## SiMe3(NMe2) adsorbed on Si(111), with one H on each top Si atom, molecular adsorbate, areal density 0.87 nm⁻²
r2SCAN+rVV10 results
total Bader charge summed over the adsorbate atoms, net of nuclear charge: 0.01 e
adsorption-induced vacuum level shift: -0.21 eV

## gaseous PhCOOH, name: benzoic acid
binary-encounter-Bethe (BEB) theory on Hartree-Fock orbitals with an ωB97M-V threshold results
remark: not checked against measurements
electron collisional ionisation rate coefficient in a Maxwellian plasma with kT_e = 2 eV: 3.7e-16 m³/s
electron collisional ionisation rate coefficient in a Maxwellian plasma with kT_e = 3 eV: 2.9e-15 m³/s
electron collisional ionisation rate coefficient in a Maxwellian plasma with kT_e = 5 eV: 1.8e-14 m³/s
electron collisional ionisation rate coefficient in a Maxwellian plasma with kT_e = 10 eV: 1e-13 m³/s

## amorphous InGaZnO₄, O atom (bonded to 1 In and 2 Ga; 3.51 Å from the defect) at an O vacancy holding two H (charge +2; as one H on metal and a hydroxyl; the missing O was bonded to 2 In and 1 Zn; nearest metals In at 2.0 Å, In at 2.3 Å, Zn at 2.7 Å, Ga at 3.4 Å and Ga at 3.6 Å)
r²SCAN results
remark: such values missed their lab check; a learned potential made the glass; the structure isn't a minimum in HSE06
¹⁷O NMR quadrupolar coupling parameter C_Q: -3.19 MHz
asymmetry ηQ of the quadrupole coupling tensor: 0.88

## free pair of neutral silver atoms, lowest electronic state obtained, classical binary collision, repulsive part of the potential only, energy in the centre-of-mass frame
scalar-relativistic PBE0 results
remark: not checked against measurements
cross section for momentum transfer at an energy of 100 eV: 5.27 Å²
cross section for momentum transfer at an energy of 300 eV: 3.37 Å²
cross section for momentum transfer at an energy of 1000 eV: 1.88 Å²
cross section for momentum transfer at an energy of 3000 eV: 1.04 Å²

## adsorbed NHN on Rh(111)
rev-vdW-DF2 results
nearest surface Rh distance from adsorbate N: 1.93 Å
N–N bond distance in the adsorbate: 1.25 Å
intra-adsorbate N–H bond length: 1.03 Å

## gas-phase dissociative ionization e⁻ + C5F12 → n-C3F7⁺ + C2F5 + 2 e⁻, parent molecule: perfluoropentane
r2SCAN-D4//ωB97X-D3(BJ) results
thermochemical threshold Eth(0 K): 12.50 eV

## amorphous SiCN:H dielectric whose H atomic fraction is 39% (represented by Si₃₆N₂₂C₂₈H₅₄), reaction Si-N + NH3 → Si-NH2 + H-N of one molecule with one Si-N bond, attack on Si with 2 N and 2 C neighbours at one 1.77 Å bond selected for a low-lying transition state, the departing N having 1 H and 2 Si neighbours at 116° and 118° to the bond
rev-vdW-DF2 on r2SCAN+rVV10 geometries results
remark: not checked against measurements; the glass is a bond-switching model
energy of the pre-reaction complex relative to the gas-phase molecule and the bare glass: -0.45 eV

## HN(CH3)2 adsorbed on Si-terminated MnP-type RhSi(011) (axes b < a < c)
rev-vdW-DF2 results
vibrational zero-point energy change accompanying adsorption: 0.09 eV
q_Bader(ads): -0.01 e
adsorbate-induced work function change, one adsorbate per 1.58 nm²: -0.87 eV
highest adsorbate normal-mode frequency (harmonic approximation): 3280 cm^-1

## gas-phase reaction HfCl4 + Si(OH)(CH3)(OSiH3)2 → Hf(OSi(CH3)(OSiH3)2)Cl3 + HCl, second reactant: a molecular model of a silanol beside a methyl; surface modeled: a low-k organosilicate
transition-state theory with Eckart tunneling on PW6B95-D3(BJ)//ωB97X-D3(BJ) results
remark: not checked against measurements; another of the model's groups binds in the highest saddle, which may lie too low; overstated, as the saddle lies below the reactants
log10 k at 100 °C (high-pressure limit, k in cm³ molecule⁻¹ s⁻¹): -12.8
log10 k at 200 °C (high-pressure limit, k in cm³ molecule⁻¹ s⁻¹): -13.6
log10 k at 300 °C (high-pressure limit, k in cm³ molecule⁻¹ s⁻¹): -14.1
log10 k at 400 °C (high-pressure limit, k in cm³ molecule⁻¹ s⁻¹): -14.4

## zincite (ZnO), V_{Zn}–F_{O}, charge +1, spin 1, about Cs symmetry, nucleus: O with 4 Zn at 1.95 to 1.98 Å, 3.02 Å from the atom with the most spin, mean of 2 alike
PBEsol on HSE06 geometries results
¹⁷O Fermi contact term: -0.62 MHz
¹⁷O anisotropic HFCC A_aniso (A∥ = A_iso + 2A_aniso): -3.38 MHz
CQ(¹⁷O): -0.53 MHz
spin-up minus spin-down electron count in the atom's Voronoi cell: 0.045 electrons

## amorphous Ta₂O₅ with 4.7 OH per 100 Å² of surface, reaction [C4H9O3P]H* + Hf(NMe2)4 → [C4H9O3P]Hf(NMe2)3* + HNMe2 (Hf(NMe2)4 = tetrakis(dimethylamido)hafnium) at a full inhibitor layer of butylphosphonic acid (bound by BuPO3H2 + OH* → PC4H10O3* + H2O; 4.7 per nm²), less one molecule per cell,, lateral cell area 1.27 nm², under 10 Pa of gas
transition-state theory on optB88-vdW//r2SCAN+rVV10 results
remark: not checked against measurements; one patch of a glass that a learned potential made; the reference layer relaxed to a lower form; the slab has a lower form; with estimated vibrations
log10 of the rate constant from the adsorbed state in s⁻¹ at 250 °C: 11.1
lg(k_rev/s⁻¹), T = 250 °C: 4.3
Arrhenius activation energy for desorption of the gaseous product at 250 °C: 0.50 eV
log10 k in s⁻¹ for the product desorption step at 250 °C: 11.2
log10 γ (γ = reaction probability per collision) at 250 °C: 0.0

## Mo at the (112̄3)[11̄00] symmetric tilt grain boundary of hcp Ru, 1 solute atom per 0.83 nm²
PBEsol results
remark: only its sign in r2SCAN was checked against measurements
Rice-Wang embrittlement energy per solute atom, signed negative for embrittlers and positive for cohesion enhancers, solute not redistributed after cleavage: 0.24 eV